Simulation summary

Calculations on a neutral H interstitial in Y2ZnIn (space group Fm-3m) (32-atom cell) with MVS yield a density of states N(E) averaged over approximately E$_F$ ± 0.4 eV of 0.500 states/eV per atom.
With DFT-r2SCAN, we obtain for the neutral iridium vacancy in tetragonal IrZr$_2$ (space group I4/mcm, tetragonal) (24-atom cell) a density of states N(E) averaged over approximately E$_F$ ± 0.4 eV of 1.086 states/eV per atom.
With DFT-r2SCAN, we obtain for the neutral yttrium vacancy in rhombohedral Fe$_9$LaY$_2$ (space group R-3m, rhombohedral) (36-atom cell) a density of states N(E) averaged over approximately E$_F$ ± 0.4 eV of 0.821 states/eV per atom, a spin polarization near the Fermi level of -62.58 %, a total spin moment per cell of 59.12 μB and a largest single-site spin moment (m$_{max}$) of 2.594 μB.
With DFT-r2SCAN, we obtain for Nb substituting for Ti (6-fold site) in Ti2Co (space group Fd-3m) (1 in 16) a density of states N(E) averaged over approximately E$_F$ ± 0.4 eV of 1.071 states/eV per atom.
Calculations on Te substituting for Se (next to 6 La) in La4YSe5 (space group I4/mmm) (1 in 25) with DFT (LDA) yield a density of states N(E) averaged over approximately E$_F$ ± 0.4 eV of 0.514 states/eV per atom.
With DFT-HSE06, we obtain for a neutral N interstitial in Au6Zn8Sn (space group R-3) (30-atom cell) a density of states N(E) averaged over approximately E$_F$ ± 0.4 eV of 0.224 states/eV per atom.
Calculations on Zn2VO4 (space group Imma) with DFT-PBEsol yield a density of states N(E) averaged over approximately E$_F$ ± 0.4 eV of 0.402 states/eV per atom, a spin polarization near the Fermi level of 84.11 % and a largest single-site spin moment (m$_{max}$) of 0.811 μB.
Calculations on tetragonal Al$_5$PtTi (space group P4/mmm, tetragonal) with DFT-r2SCAN yield a density of states N(E) averaged over approximately E$_F$ ± 0.4 eV of 0.445 states/eV per atom.
With DFT (LDA), we obtain for silver replacing magnesium in cubic Cu$_4$MgSc (space group F-43m, cubic) (12.5% Ag) a density of states N(E) averaged over approximately E$_F$ ± 0.4 eV of 0.502 states/eV per atom.
Calculations on orthorhombic dicobalt silicide (space group Pnma, orthorhombic) with HISS yield a density of states N(E) averaged over approximately E$_F$ ± 0.4 eV of 0.157 states/eV per atom, a spin polarization near the Fermi level of 30.31 % and a largest single-site spin moment (m$_{max}$) of 1.567 μB.
With DFT (LDA), we obtain for trigonal Co$_6$Cu$_5$Ru$_3$ (space group P3m1, trigonal) (remark: doubtful) a density of states N(E) averaged over approximately E$_F$ ± 0.4 eV of 1.032 states/eV per atom, a spin polarization near the Fermi level of -18.83 % and a largest single-site spin moment (m$_{max}$) of 1.534 μB.
Calculations on hexagonal B$_2$Cd (space group P6/mmm, hexagonal) with WC yield a density of states N(E) averaged over approximately E$_F$ ± 0.4 eV of 0.243 states/eV per atom.
With mBEEF, we obtain for cobalt replacing nickel (site 3 of 3) in tetragonal La$_2$Ni$_3$P$_4$ (space group P-4m2, tetragonal) (1 in 12) a density of states N(E) averaged over approximately E$_F$ ± 0.4 eV of 0.431 states/eV per atom.
With DFT-PBEsol, we obtain for the neutral platinum vacancy in trigonal CuMg$_3$Pt$_2$Y$_3$ (space group P31m, trigonal) (27-atom cell) a density of states N(E) averaged over approximately E$_F$ ± 0.4 eV of 0.728 states/eV per atom.
With mTASK, we obtain for cobalt replacing platinum (next to 6 Zn) in orthorhombic La$_2$Pt$_5$Zn$_5$ (space group Pmmm, orthorhombic) (1 in 10) a density of states N(E) averaged over approximately E$_F$ ± 0.4 eV of 0.432 states/eV per atom.
With BEEF-vdW, we obtain for rhombohedral B$_3$Ir$_3$Ni (space group R-3, rhombohedral) a density of states N(E) averaged over approximately E$_F$ ± 0.4 eV of 0.383 states/eV per atom.
With DFT-HSE06, we obtain for monoclinic ordered In$_{0.5}$Al$_{0.5}$Se$_{0.25}$S$_{0.75}$ (space group Cm, monoclinic) a density of states N(E) averaged over approximately E$_F$ ± 0.4 eV of 0.039 states/eV per atom.
With LDA (VWN), we obtain for TiAlNb2C4 (space group P-1) a density of states N(E) averaged over approximately E$_F$ ± 0.4 eV of 0.229 states/eV per atom.
Calculations on Nb6Mo5Al (space group C2/m) with vdW-DF-cx yield a density of states N(E) averaged over approximately E$_F$ ± 0.4 eV of 0.660 states/eV per atom.
With DFT-PBEsol, we obtain for the neutral boron vacancy in monoclinic BBa$_2$Ge$_2$Ir$_2$ (space group C2/m, monoclinic) (28-atom cell) a density of states N(E) averaged over approximately E$_F$ ± 0.4 eV of 0.386 states/eV per atom.
Calculations on hafnium replacing tantalum (site 1 of 2) in orthorhombic IrTa (space group Pmma, orthorhombic) (1 in 12) with DFT-HSE06 yield a density of states N(E) averaged over approximately E$_F$ ± 0.4 eV of 0.602 states/eV per atom.
Calculations on Zr8C2SO (space group C2/m) with rev-vdW-DF2 yield a density of states N(E) averaged over approximately E$_F$ ± 0.4 eV of 0.776 states/eV per atom.
With DFT-PBEsol, we obtain for Pb incorporated on the Ag sublattice in AgIrMo5Ti (space group #25) (site fraction 1/4) a density of states N(E) averaged over approximately E$_F$ ± 0.4 eV of 0.992 states/eV per atom.
With optB88-vdW, we obtain for germanium replacing gallium in hexagonal Ga$_2$Hf$_6$Ru (space group P-62m, hexagonal) (1 in 6) a density of states N(E) averaged over approximately E$_F$ ± 0.4 eV of 0.933 states/eV per atom.
With r2SCAN+SOC, we obtain for tetragonal Au$_3$BiPd$_{12}$ (space group P4/mmm, tetragonal) a density of states N(E) averaged over approximately E$_F$ ± 0.4 eV of 1.049 states/eV per atom.
With SCAN+rVV10, we obtain for Pd substituting for Ag (next to 9 Ag and 3 Al) in Ag2Cu3Al2 (space group P3m1) (25% Pd) a density of states N(E) averaged over approximately E$_F$ ± 0.4 eV of 0.265 states/eV per atom.
Calculations on niobium replacing tantalum (site 3 of 5) in rhombohedral C$_8$Ta$_5$Ti$_3$ (space group R3m, rhombohedral) (20% Nb) with HSEsol yield a density of states N(E) averaged over approximately E$_F$ ± 0.4 eV of 0.232 states/eV per atom.
With DFT-PBEsol, we obtain for zinc replacing copper in trigonal Al$_6$CuNi$_3$ (space group P3m1, trigonal) (1 in 4) a density of states N(E) averaged over approximately E$_F$ ± 0.4 eV of 0.222 states/eV per atom.
Calculations on lutetium replacing tungsten in orthorhombic AlO$_4$W (space group Cmmm, orthorhombic) (25% Lu) with DFT-HSE06 yield a density of states N(E) averaged over approximately E$_F$ ± 0.4 eV of 0.114 states/eV per atom.
Calculations on a neutral tin-on-germanium antisite in rhombohedral ordered Si$_{0.5}$Ge$_{0.125}$Sn$_{0.375}$ (space group R3, rhombohedral) (32-atom cell) with DFT-PBEsol yield a density of states N(E) averaged over approximately E$_F$ ± 0.4 eV of 0.322 states/eV per atom.
Calculations on gold replacing aluminum (12-fold site) in cubic Al$_8$Fe$_5$ (space group I-43m, cubic) (1 in 16) with WC yield a density of states N(E) averaged over approximately E$_F$ ± 0.4 eV of 0.547 states/eV per atom, a spin polarization near the Fermi level of -35.08 % and a largest single-site spin moment (m$_{max}$) of 1.857 μB.
Calculations on rock-salt cadmium(II) oxide with DFT-HSE06 (remark: doubtful: the average over energy may be far from the value at the Fermi level itself, and can even change the other way) yield a density of states N(E) averaged over approximately E$_F$ ± 0.4 eV of 0.017 states/eV per atom.